Computed values

Task: estimate the r2SCAN meta-GGA result for AlCu₁₄Si (space group Amm2).
Answer: absorption cross section per particle volume (C_abs/V) for a small sphere immersed in water, 400 to 700 nm 21 μm²/μm³ and absorption cross section per particle volume (C_abs/V) for a small sphere immersed in water, 700 to 1350 nm 2.6 μm²/μm³

Task: estimate the r2SCAN+rVV10 result for Au₂PdCs₃Br₉ (space group P-3m1).
Answer: absorption cross section per particle volume (C_abs/V) for a small sphere immersed in water, 400 to 700 nm 25 μm²/μm³ and absorption cross section per particle volume (C_abs/V) for a small sphere immersed in water, 700 to 1350 nm 31 μm²/μm³